First-principles data

Within r2SCAN+rVV10, the reaction Ni* + 2 HCl(g) + 2 pyridine(g) → Ni vacancy holding 2 H + NiCl2(py)2(g) (py = pyridine) at a top Ni atom (originally bonded to 5 O) on pristine NiO(100) surface (1.38 nm² supercell) (remark: not checked against measurements; a structure isn't fully relaxed; another spin state is close in energy) is found to have an overall reaction energy per atom removed of -2.04 eV.
Within RPBE//r2SCAN+rVV10, the removal of one surface atom as SiCl(g) on 4H-SiC(000-1) with one H per top C atom, after an uptake of 1.0 HCl nm⁻² (0.98 nm² supercell) (remark: not checked against measurements; a rebuilt layer, which a real surface needn't reach; an upper bound; on the hexagonally stacked one of this polytype's two terraces) is found to have a removal energy (at the easiest site found, with any ligands taken from the surface) of 7.96 eV.
Within RPBE//rev-vdW-DF2, the surface dissociation step CH3N(CH3)CHCH* + * → CH3N(CH2)CHCH* + H* on Co/Si-terminated CoSi2(110) is found to have an activation barrier from the adsorbed reactant of 1.17 eV.
An O atom (bonded to 2 Ga and 2 Zn; 3.48 Å from the defect) at an O vacancy holding one H (charge -1; as H on metal; the missing O was bonded to 1 In, 1 Ga and 1 Zn; nearest metals Zn at 1.7 Å, Ga at 1.7 Å, In at 2.3 Å, In at 2.8 Å and Zn at 3.2 Å) in amorphous In-Ga-Zn-O (In:Ga:Zn = 2:1:3) was studied in LAK on r2SCAN geometries (remark: such values missed their lab check; a learned potential made the glass; it may ionize in a larger cell; metals trap two of the electrons, and in HSE06 such forms are almost never as stable as charge +1), where its quadrupole coupling C_Q of ¹⁷O equals -2.81 MHz.
Within DD-PBE0 on HSE06 geometries, Os on Zr's site in monoclinic ZrO2 (space group P21/c) (charge 0, spin 1, about C1 symmetry, nucleus: O with 3 Zr at 2.07 to 2.15 Å, 2.81 Å from the atom with the most spin) is found to have an isotropic ¹⁷O hyperfine coupling a of -7.51 MHz, an axial ¹⁷O hyperfine coupling b (A∥ = a + 2b) of -2.19 MHz, a quadrupole coupling eQVzz/h of ¹⁷O of 1.71 MHz and a net spin on the atom (in its Voronoi cell) of 0.029 electrons.
the [Ge(C7H4O3)(OH)4]²⁻ dianion in the aqueous phase (octahedral, singlet, ligand bound by 1 carboxyl O and 1 phenolic O; ligand, in any protonation state: salicylate) was studied in ωB97M-V/SMD//B3LYP-D4 with 12 explicit outer waters, where its total intrinsic atomic orbital charge on the outer waters equals -0.66 e.
Within r2SCAN on r2SCAN+rVV10 geometries, the reaction Al-O + H2 → Al-H + H-O of one molecule with one Al-O bond in a-Al3O3N (for one typical Al–O bond of length 1.79 Å, Al bound to 2 O and 2 N, departing O bound to 3 Al, Al–O–Al angles of 119° and 139° to this bond) (remark: barely checked against measurements; a learned potential made the glass; other bonds change too; probably about 0.2 eV too low, to judge by coupled cluster on molecules; the search is unsure in glasses with a metal; the attacked bond doesn't fully break) is found to have a transition-state energy (relative to the free gas and the empty glass) of 2.84 eV.
Within HISS + transition-state theory with r2SCAN prefactors, a-In-Al-O (In:Al = 2:1) containing an H_i defect (mean of the values at the individual sites) (remark: a learned potential made the glass; not checked against measurements) is found to have a log10 of the lowest-barrier hop's rate per second (charge +1, the proton moves to another O, at 100 °C) of 3.7, a log10 of the lowest-barrier hop's rate per second (charge +1, the proton moves to another O, at 250 °C) of 6.2 and a log10 of the lowest-barrier hop's rate per second (charge +1, the proton moves to another O, at 400 °C) of 7.6.
Within LDA, perovskite BaTiO3 with 1 Bi for Ba and 1 Na for Ba in 8 formula units (lowest arrangement found, stress-free, space group P4mm, pseudocubic axes a ≤ b ≤ c) (remark: not checked against measurements; functionals give different space groups; the cell is polar, so this may be a frozen ferroelectric's response; includes local shifts around the defects) is found to have an ionic polarization from formal charges of 30.0 μC/cm².
Within PBEsol (partly with r2SCAN force constants) + T-matrix and Boltzmann transport, Cr at the In position (CrIn) in cubic indium(III) arsenide (space group F-43m) (defect charge +1, spin moment 2 μ_B, phonon-electron scattering not included) (remark: the same calculation in r2SCAN missed its lab check on dopants that give free carriers; the defect's scattering is probably a little low; leaves out scattering by the defect's spin or reorientation; the host's gap nearly or wholly closes in this functional; sensitive to a small gap between the defect's levels) is found to have a lattice thermal conductivity at 300 K (1e17 defects/cm³) of 20.8 W/(m K), a lattice thermal conductivity at 300 K (1e18 defects/cm³) of 20.7 W/(m K), a lattice thermal conductivity at 300 K (1e19 defects/cm³) of 19.5 W/(m K), a lattice thermal conductivity at 300 K (1e20 defects/cm³) of 14.0 W/(m K) and a lattice thermal conductivity at 300 K (1e21 defects/cm³) of 6.62 W/(m K).
Within r2SCAN, a Zn atom (neighbours O at 1.89, 2.00, 2.01 and 2.14 Å; nearest metal Ga at 2.97 Å; 2.6 Å from the defect) at interstitial H (charge +1; as a hydroxyl; nearest metals Zn at 2.6 Å, Zn at 2.6 Å, Zn at 2.7 Å, Zn at 3.1 Å and Ga at 3.4 Å) in amorphous GaZnO_x (Ga/Zn = 1/5) (remark: such values missed their lab check; a learned potential made the glass; includes a lasting rearrangement of the glass; the sign means little, as η is near 1) is found to have a quadrupole coupling C_Q of ⁶⁷Zn of 22.1 MHz and a field-gradient asymmetry η of 0.92.
Within optB88-vdW//rev-vdW-DF2, the reaction hfac* + N2H4* → Hhfac* + NH2NH* on Ir(100) (Hhfac: hexafluoroacetylacetone (enol), hfac: hexafluoroacetylacetonate) (remark: not checked against measurements) is found to have a reaction energy (each species adsorbed separately) of -0.23 eV.